Simulation summary

Compound  Case  Functional  Remark  Result
amorphous gallium zinc oxide with an atomic Ga:Zn ratio of 5:1  O atom (bonded to 3 Ga; 3.57 Å from the defect) at an O vacancy (charge +2; the missing O was bonded to 3 Ga; nearest metals Ga at 2.0 Å, Ga at 2.2 Å, Ga at 2.2 Å, Ga at 3.1 Å and Ga at 3.6 Å)  HSE06 on r2SCAN geometries  such values missed their lab check; a learned potential made the glass  quadrupole coupling C_Q of ¹⁷O 6.00 MHz
amorphous In-Ga oxide (In:Ga = 3:1)  O atom (bonded to 4 In; 3.04 Å from the defect) at an O vacancy (charge 0; the missing O was bonded to 4 In; nearest metals In at 1.5 Å, In at 2.2 Å, In at 2.2 Å, In at 2.5 Å and In at 3.7 Å)  LAK on r2SCAN geometries  such values missed their lab check; a learned potential made the glass  quadrupole coupling C_Q of ¹⁷O -1.90 MHz
a-InGaZnO (In:Ga:Zn = 2:3:1)  O atom (bonded to 1 In and 2 Ga; to 2 In and 1 Ga without the defect; 3.57 Å from the defect) at an O vacancy (charge +2; the missing O was bonded to 1 In and 2 Ga; nearest metals In at 1.9 Å, Ga at 2.5 Å, Ga at 2.6 Å, Ga at 3.0 Å and Ga at 3.3 Å)  DFT (r2SCAN)  such values missed their lab check; a learned potential made the glass  quadrupole coupling C_Q of ¹⁷O 5.96 MHz; field-gradient asymmetry η 0.22
amorphous indium gallium oxide with an atomic In:Ga ratio of 2:1  O atom (bonded to 2 In and 1 Ga at 1.80 to 2.11 Å), defect-free, melt-quenched sample 6  r2SCAN with semicore states  such values missed their lab check; a learned potential made the glass  quadrupole coupling C_Q of ¹⁷O 5.67 MHz
amorphous indium gallium oxide with an atomic In:Ga ratio of 1:5  O atom (bonded to 1 In and 2 Ga; 3.69 Å from the defect) at interstitial H (charge -1; as a hydroxyl; nearest metals Ga at 2.2 Å, Ga at 2.3 Å, In at 2.7 Å, Ga at 3.3 Å and Ga at 3.6 Å)  LAK on r2SCAN geometries  such values missed their lab check; a learned potential made the glass; the structure isn't a minimum in HSE06; it may ionize in a larger cell; metals trap two of the electrons, and in HSE06 such forms are almost never as stable as charge +1  quadrupole coupling C_Q of ¹⁷O 3.93 MHz
amorphous indium gallium oxide with an atomic In:Ga ratio of 1:1  O atom (bonded to 3 In and 1 Ga; to 1 In and 2 Ga without the defect; 3.60 Å from the defect) at interstitial H (charge -1; as a hydroxyl; nearest metals Ga at 2.5 Å, In at 2.5 Å, In at 2.7 Å, In at 2.7 Å and In at 2.8 Å)  LAK on r2SCAN geometries  such values missed their lab check; a learned potential made the glass; it may ionize in a larger cell; metals trap two of the electrons, and in HSE06 such forms are almost never as stable as charge +1; includes a lasting rearrangement of the glass  quadrupole coupling C_Q of ¹⁷O -2.64 MHz
amorphous In-Ga-Zn oxide (In:Ga:Zn = 2:1:3)  O atom (neighbours Zn at 1.95 Å (which has 5 O), In at 2.08 Å (5 O), In at 2.10 Å (5 O); 2.4 Å from the defect) at interstitial H (charge -1; as H on metal; nearest metals In at 1.9 Å, In at 2.5 Å, In at 2.5 Å, Zn at 2.5 Å and Ga at 2.7 Å)  LAK on r2SCAN geometries  such values missed their lab check; a learned potential made the glass; usually not the lowest form at this charge  quadrupole coupling C_Q of ¹⁷O 2.68 MHz; field-gradient asymmetry η 0.71